ordered TiTa0.5Nb1.5 (P3m1, no. 156), on the lattice of Ti2TaW3 by DFT-r2SCAN => resistivity times mean free path, ρλ (along c) 5.402 10⁻¹⁶ Ω m²
Ti2Al (P-62m, no. 189) by DFT-r2SCAN => resistivity times mean free path, ρλ (along c) 19.44 10⁻¹⁶ Ω m²
YIr3B2 (P6/mmm, no. 191) by DFT-r2SCAN => resistivity times mean free path, ρλ (along c) 9.376 10⁻¹⁶ Ω m²
Y3PSe2 (P-3m1) by DFT-r2SCAN => resistivity times mean free path, ρλ (along c) 14.84 10⁻¹⁶ Ω m²
Au4SiP (R-3m, no. 166) by DFT-r2SCAN => resistivity times mean free path, ρλ (along c) 11.60 10⁻¹⁶ Ω m²
rutile-type osmium(IV) oxide by DFT-r2SCAN => resistivity times mean free path, ρλ (along c) 19.92 10⁻¹⁶ Ω m²
TiVGe (P4/nmm, no. 129) by DFT-r2SCAN => resistivity times mean free path, ρλ (along c) 20.38 10⁻¹⁶ Ω m²
SrCd2Ag3 (P6/mmm) by DFT-PBEsol => resistivity times mean free path, ρλ (along c) 8.977 10⁻¹⁶ Ω m²